Calculated properties

LDA gives PbO [Pnma] a calculated E$_{gap}$ of 1.60 eV. Experiment gives PbO (litharge (α, tetragonal), P4/nmm) a band gap of 1.9 eV.
PET-MAD-S 1.6+D3(BJ) (machine-learned potential) gives NaCd$_{2}$InS$_{4}$ [#121] an atomic volume of 25.5 Å^3/atom.
PBEsol gives CrHfCN [#160] (remark: not the ground state) a density of states N(E) averaged over approximately E$_{F}$ ± 0.2 eV of 0.559 states/eV per atom, an average electron speed at the Fermi level of 3.016 10⁵ m/s, a spin polarization near the Fermi level of 53.39 % and a highest spin moment of any atom of 2.203 μB.
LAK gives YbNiAs [P-62m] (at 6 GPa) a density of states N(E) averaged over approximately E$_{F}$ ± 0.2 eV of 0.478 states/eV per atom.
HSE06 gives CaSiF₆ [R3̄, rhombohedral] (remark: doubtful: the pseudopotential, basis or grid may have caused an error) an atomic volume of 14.9 Å^3/atom.
HSE06 gives VCu$_{3}$ [#221] (on the lattice of VIr3) a density of states N(E) averaged over approximately E$_{F}$ ± 0.2 eV of 0.274 states/eV per atom, a spin polarization near the Fermi level of -20.82 % and a highest spin moment of any atom of 2.787 μB.
PET-OMat-S (machine-learned potential) predicts that SrPdNi4 [P-6m2] has a formation energy of -0.08 eV/atom.
EAM (force field) gives Fe2CoPt2Ni [P4mm] an atomic volume of 12.2 Å^3/atom.